First-principles data

crystal, symmetry, theory, result
Ba4Bi3, I-43d, r2SCAN+rVV10, interband imaginary permittivity ε″ at 3 eV 7.0; interband imaginary permittivity ε″ at 5 eV 8.1
monoclinic Ba6Bi3P, P21/c, r2SCAN shifted to the HSE06 gap with spin–orbit coupling, refractive index in the long-wavelength limit 3.07; electronic part of the relative permittivity (εel) 9.42; real refractive index (589 nm) 3.27; birefringence Δn at long wavelengths 0.110; refractive-index anisotropy at 589 nm 0.199; direct optical absorption onset E_onset at 1 μm⁻¹ 0.93 eV
monoclinic Br3IPa, C2/m, r2SCAN+rVV10, average QTAIM atomic volume of Pa 21.6 Å^3; average QTAIM atomic volume of I 46.4 Å^3; average QTAIM atomic volume of Br 40.9 Å^3
monoclinic IrLi4O6Tc, C2, r2SCAN, width of the fully spin-polarized energy window below the VBM 0.32 eV; absolute difference between majority- and minority-spin CBM energies 0.41 eV